First-principles data

Formula	System	Theory	d_avg(Ga–OH) [Å]	d_avg(Ga–OH₂) [Å]	Mean number of solute–H···OH₂ hydrogen bonds to the outer waters	Average number of H-bonds accepted from outer-shell waters
uncharged aqueous species [Ga(OH)3(H2O)2]	singlet trigonal-bipyramidal complex	B3LYP-D4/C-PCM with 12 explicit outer waters	1.875	2.085	5.5	6